| Formula | Space group | Functional | Remark | BaWO4–BaTeO4 mixing energy (I41/a endmembers as reference) [meV/atom] |
|---|---|---|---|---|
| Ba2WTeO8 | I-4, No. 82 | r2SCANh | doubtful: it includes the strain energy of another functional's geometry | 0.284 |